When the (100) tetragonal ordered Ga₀.₆Al₀.₄As surface (I-4m2, No. 119) (8.0 Å film) is calculated with PBEsol, the surface energy is 0.74 J/m2. When Ba substituting for La in La3Se4 (I-43d) (1 in 12) is calculated with r2SCAN, the substitution energy is -0.30 eV. When neutral Bi_La in monoclinic BaLaNiBiO₆ (Cm, No. 8) (40-atom cell, from the pure elements) is calculated with PBEsol, the formation energy is 5.77 eV. When the (010) monoclinic HfZrW₂C₄ surface (C2/m, No. 12) (4.7 Å film) is calculated with r2SCAN, the calculated band gap is 0.00 eV. When neutral Oᵢ in tetragonal Ir₄Rh₅ (I4/mmm, No. 139) (27-atom cell) is calculated with SCAN+rVV10, the density of states within about 0.4 eV of the Fermi level is 1.159 states/eV per atom. When neutral V_Te (site 1 of 2) in monoclinic Y₆SbTe₃S₂ (C2/m, No. 12) (36-atom cell, from the pure elements) is calculated with r2SCAN, the formation energy is 3.89 eV. When Nb_Zr (13-fold site) in triclinic Zr₆ZnN (P-1, No. 2) (1 in 18) is calculated with PBEsol, the density of states within about 0.4 eV of the Fermi level is 0.876 states/eV per atom. When monoclinic AgCuAl (P2₁/m, No. 11) is calculated with MACE-MPA-0 (machine-learned potential), the volume is 14.8 Å³/atom. We ran HSE06 on the (10-10) surface of Ti2Ni3Cu3 (R32) (3.9 Å film) (remark: doubtful: it includes the strain energy of another functional's geometry) and found that its surface energy is 2.01 J/m2. When Hg2MgO3 (Cmc21) is calculated with PBEsol+D3(BJ), the formation energy is -1.18 eV/atom. We ran DD-RSH-CAM on triclinic HgZn₂SSe₂ (P1, No. 1) and found that its calculated band gap is 1.77 eV. We ran PET-MAD-S 1.6 (machine-learned potential) on monoclinic Sr₃YPd₄ (Cm, No. 8) and found that its volume is 25.7 Å³/atom. We ran HSE06 on the (100) surface of Pb7Se6Te (C2/m) (13.6 Å film) and found that its ionization energy is 4.76 eV. When a neutral Ge vacancy (site 1 of 3) in Pd2Ni12Ge7 (P-6) (42-atom cell, from the pure elements) is calculated with PET-OMat-S (machine-learned potential), the formation energy is 2.48 eV. We ran PET-OMat-S (machine-learned potential) on tetragonal MnFe₂Ni (P4mm, No. 99) and found that its bulk modulus is 89 GPa. We ran PBE0 on orthorhombic Ba₂SiSe₄ (Ama2, No. 40) and found that its calculated widest gap near the Fermi level is 4.241 eV and its calculated gap between filled and empty levels is 4.241 eV.